Crystal  Space group  System  Functional  Remark  Result
LaTaN2O  Ima2  -  SevenNet-0 (machine-learned potential)  doubtful  lowest optical phonon frequency at Γ (imaginary shown as negative) 35.48 cm⁻¹
In3AlAs2Sb2  P3m1  uniaxially strained by -1% along [0001]  r²SCAN  -  lowest optical phonon frequency at Γ (imaginary shown as negative) 27.76 cm⁻¹
RbLi2SbBr6  R-3  -  r²SCAN  -  lowest optical phonon frequency at Γ (imaginary shown as negative) 40.00 cm⁻¹; mean electronic dielectric constant ε∞ 3.188; mean long-wavelength refractive index 1.786; birefringence n∥ − n⊥ relative to the optic axis -0.231
KCO3  R-3c  -  HSE06  -  lowest optical phonon frequency at Γ (imaginary shown as negative) 64.43 cm⁻¹
Ca2PtAuP2  P-6m2  +3% biaxial strain in the (001) plane  PBEsol  -  lowest optical phonon frequency at Γ (imaginary shown as negative) 46.44 cm⁻¹
In3AlPAs3  Pmm2  at 4 GPa  HSE06  -  lowest optical phonon frequency at Γ (imaginary shown as negative) 45.25 cm⁻¹
TaNb2Co2Mo  Cmmm  in the TaNb2W2Mo lattice  r²SCAN  -  lowest optical phonon frequency at Γ (imaginary shown as negative) 47.80 cm⁻¹
TiOs2Ge  Fm-3m  -  HSE06  -  lowest optical phonon frequency at Γ (imaginary shown as negative) 196.4 cm⁻¹